DFT results

formula & space group & system & functional & defect formation energy [eV] \\
\hline
cubic V-Ir compound V3Ir & #225 & neutral vanadium-site vacancy (v_V) (next to 8 V), 32-atom host supercell, V-rich regime & PET-OMat-S (machine-learned potential) & 1.69 \\